formula; case; theory; remark; log10 uptake rate on Mo(110) minus log10 uptake rate on SiO2 at 150 °C; log10 uptake rate on Mo(110) minus log10 uptake rate on SiO2 at 250 °C; log10 uptake rate on Mo(110) minus log10 uptake rate on SiO2 at 350 °C
clean Mo(110) vs. amorphous SiO2 with 4.1 OH/nm²; "initial uptake of bis(tert-butylimido)bis(dimethylamido)molybdenum after the inhibitor bis(dimethylamino)dimethylsilane (100 Pa; a full layer wherever it stays), precursor partial pressure 10 Pa"; transition-state theory on r2SCAN+rVV10 (no better than guessing on published processes); "this method missed its lab check on sticking probabilities; first steps on ideal surfaces, not a film's selectivity; one patch of a glass that a learned potential made; the slab has a lower form; this approach missed its lab check on selectivity; uptake on Mo(110) is rough; uptake on SiO2 is rough"; -26.4; -21.1; -17.6